Simulation summary

Within DFT (LDA), AuF$_{3}$ (space group R$\bar{3}$m) is found to have a volume per atom of 17.5 Å³/atom.